- Ga6N2PAs3 (P1): HSE06 electronic density of states near the Fermi level (within about 0.4 eV) 0.032 states/eV per atom
- ScNbPd6 intermetallic (P4/mmm): SCAN electronic density of states near the Fermi level (within about 0.4 eV) 0.420 states/eV per atom
- LaZnAsN (P63mc): HSE06 electronic density of states near the Fermi level (within about 0.4 eV) 0.659 states/eV per atom
- Ag2GaSnSe4 (silver gallium tin selenide) (I-4), neutral antisite Ga on the Sn sublattice, simulation box of 40 atoms: TM electronic density of states near the Fermi level (within about 0.4 eV) 0.254 states/eV per atom
- MgCuSi (magnesium copper silicide) (P31m), neutral Mg vacancy, simulation box of 27 atoms: r2SCAN electronic density of states near the Fermi level (within about 0.4 eV) 0.391 states/eV per atom
- Co2AlGe (cobalt aluminum germanide) (P4/mmm), neutral Ge vacancy, simulation box of 32 atoms: r2SCAN+rVV10 electronic density of states near the Fermi level (within about 0.4 eV) 0.449 states/eV per atom
- CaF2-type nickel disilicide, substitutional Cu on the Si site, 1-in-32 replacement: AM05 (remark: doubtful) electronic density of states near the Fermi level (within about 0.4 eV) 0.286 states/eV per atom
- TiRu4Al3 intermetallic (I4/mmm), neutral Ti vacancy, simulation box of 32 atoms: r2SCAN+rVV10 electronic density of states near the Fermi level (within about 0.4 eV) 0.816 states/eV per atom
- Mo8Ru intermetallic (I4/mmm), neutral antisite Ru on the Mo sublattice (next to 8 Mo), simulation box of 27 atoms: LDA electronic density of states near the Fermi level (within about 0.4 eV) 0.951 states/eV per atom
- HfZr3P3O (Immm): GAM electronic density of states near the Fermi level (within about 0.4 eV) 0.540 states/eV per atom
- B2 RhIn, substitutional Si on the In site, 1-in-16 replacement: r2SCAN-L electronic density of states near the Fermi level (within about 0.4 eV) 0.522 states/eV per atom
- Ti5Nb5Mo2 intermetallic (C2/m), neutral Ti vacancy (next to 3 Mo, 8 Nb and 3 Ti), simulation box of 36 atoms: HISS electronic density of states near the Fermi level (within about 0.4 eV) 0.926 states/eV per atom
- BiP (bismuth phosphide) (P2/m), neutral P vacancy, simulation box of 32 atoms: r2SCAN electronic density of states near the Fermi level (within about 0.4 eV) 0.226 states/eV per atom
- CuSbSnS4 (Imma), neutral H interstitial, 28-atom cell: rev-vdW-DF2 electronic density of states near the Fermi level (within about 0.4 eV) 0.220 states/eV per atom
- Ba2Al7Ge (barium aluminum germanide) (P-4m2), neutral C interstitial defect, simulation box of 40 atoms: HSE06 electronic density of states near the Fermi level (within about 0.4 eV) 0.222 states/eV per atom
- IrCoNiAl3 intermetallic (Amm2): PBEsol electronic density of states near the Fermi level (within about 0.4 eV) 0.485 states/eV per atom, spin polarization near the Fermi level 1.25 %, largest single-site spin moment (m_max) 0.291 μ_B
- Ba2IrO6 (P63mc), neutral Ir vacancy, 54-atom cell: r2SCAN electronic density of states near the Fermi level (within about 0.4 eV) 0.533 states/eV per atom
- Sc4CN (P2/m): vdW-DF2 electronic density of states near the Fermi level (within about 0.4 eV) 0.860 states/eV per atom
- CaPdSn intermetallic (P31m), substitutional Ag on the Pd site (next to 6 Ca and 3 Sn), 1-in-9 replacement: PBEsol electronic density of states near the Fermi level (within about 0.4 eV) 0.512 states/eV per atom
- HfZr2TiSi8 (Amm2): r2SCAN+SOC electronic density of states near the Fermi level (within about 0.4 eV) 0.257 states/eV per atom
- Cs2AgPbBr3Cl3 (Fmm2): vdW-DF3-opt1 electronic density of states near the Fermi level (within about 0.4 eV) 0.167 states/eV per atom
- Pd5PbSb (palladium lead antimonide) (P4/mmm): LDA electronic density of states near the Fermi level (within about 0.4 eV) 0.413 states/eV per atom
- ε-FeSi-type nickel monosilicide, substitutional Bi on the Ni site, 1-in-16 replacement: BEEF-vdW (remark: doubtful: the average over energy may be far from the value at the Fermi level itself, and can even change the other way) electronic density of states near the Fermi level (within about 0.4 eV) 0.390 states/eV per atom
- MoB3 (molybdenum triboride) (R-3m), substitutional P on the B site, 1-in-24 replacement: LDA electronic density of states near the Fermi level (within about 0.4 eV) 0.227 states/eV per atom